First-principles data

* Nb3IrRu2 (P4/mmm): PBEsol heat of formation -0.27 eV per atom
* K₂H₂Te (No. 15): PBEsol heat of formation -0.61 eV per atom
* Zr₂S (No. 164): mBEEF heat of formation -1.15 eV per atom
* V₂H (No. 141): r2SCAN heat of formation -0.18 eV per atom
* SnSTe (R-3m): rev-vdW-DF2 (remark: doubtful: it includes the strain energy of another functional's geometry) heat of formation -0.23 eV per atom
* CuGaAl (P4/nmm): PET-MAD-S 1.6 (machine-learned potential) heat of formation -0.15 eV per atom
* CaScCu₂Si₂ (No. 164): HSE06 heat of formation -0.55 eV per atom
* Mn₄Pd₃Pt (No. 123): PET-OMat-S (machine-learned potential) (remark: not the ground state) heat of formation -0.25 eV per atom